First-principles data

Task: estimate the r2SCAN result for KZr8Ga2Si4As2 (space group Cmmm).
Answer: incompressibility 89 GPa

Task: estimate the r²SCAN+rVV10 result for monoclinic NbMoTe3I (space group C2/m, no. 12).
Answer: incompressibility 36 GPa

Task: estimate the r2SCAN result for hexagonal Y6Ge17 (space group P-62m, no. 189).
Answer: incompressibility 71 GPa

Q: What does r²SCAN+rVV10 give for orthorhombic Ga3AsSe3 (space group Pmm2, no. 25)?
A: The incompressibility is 47 GPa.